Task: estimate the DFT-HSE06 result for CsRb3Br4F4 (Amm2).
Answer: shear modulus (VRH average) 6.68 GPa, polycrystalline Young's modulus (Hill) 17.83 GPa, ΔH_mix relative to RbBrF (I4/mmm) and CsBrF (I4/mmm) 4.932 meV atom⁻¹, Poisson's ratio (Voigt–Reuss–Hill average) 0.335, longitudinal wave velocity of the polycrystalline aggregate 2.671 km/s and polycrystalline transverse sound velocity 1.330 km/s

Task: estimate the DFT-r2SCAN result for a (001)-cut slab of Ti5MoMn6 (thickness ≈ 12 Å, indexed as {110} in the underlying cubic cell, Hf substituted for the outermost Ti) (remark: doubtful).
Answer: density of electronic states g(E) within roughly 0.2 eV on either side of the Fermi level 0.579 states/eV per atom, spin polarization near EF -48.84 % and highest spin magnetic moment among all atomic sites 2.752 μB

Q: What does DFT-HSE06 give for a (11-20)-cut slab of LaIrZn (~11 Å thick) (remark: doubtful: this k-mesh is coarse for a metal)?
A: The workfunction is 3.31 eV.

Q: What does DFT (LDA) give for Ni-site Cu in RuCo2NiAl4 (C2) (on 1 of 4 sublattice sites)?
A: The density of electronic states g(E) within roughly 0.4 eV on either side of the Fermi level is 0.421 states/eV per atom, the net magnetic moment of the simulation cell (spin only) is 0.000 μB and the highest spin magnetic moment among all atomic sites is 0.001 μB.

Task: estimate the DFT-PBEsol result for the (101) surface of HfPd4Zn5 (P4/mmm) (6.0 Å film).
Answer: surface energy γ 1.78 J/m2

Q: What does SevenNet-l3i5+D3(BJ) (machine-learned potential) give for Ga13Si2Al5B5As25 (P1) (far pair)?
A: The pair interaction energy (negative = attractive) is -0.012 eV.

Q: What does MACE-MPA-0 (machine-learned potential) give for a neutral missing N atom in CuH3NCl (I213) (48-site supercell, all Δμ = 0 relative to the elemental phases)?
A: The formation enthalpy is 3.72 eV.

Task: estimate the SCAN result for Ru-site Sb in B2 RuSi (on 1 of 16 sublattice sites).
Answer: substitution energy 7.37 eV